First-principles data

PbTlI₂Br [P4/mmm, tetragonal] by AM05 (remark: doubtful: it includes the strain energy of another functional's geometry) -> energy relative to the Pmmm structure 11.82 meV/atom